Calculated properties

Calculations on a substitutional chlorine impurity (Cl_O) in low-density (5.24 g cm⁻³) amorphous InGaZnO$_4$ (at an O site originally bonded to Ga at 1.82 Å, In at 2.15 Å, In at 2.19 Å) with DFT-r2SCAN (remark: a learned potential made the glass; not checked against measurements; one site in one model) yield a ΔE$_{rxn}$ of O vacancy filling (½Cl$_2$ reference, charge 0 → +1, E$_F$ = E$_C$, negative when favored) of -2.92 eV and a ΔE$_{rxn}$ of O vacancy filling (½Cl$_2$ reference, charge +2 → +1, E$_F$ = E$_C$, negative when favored) of -3.42 eV.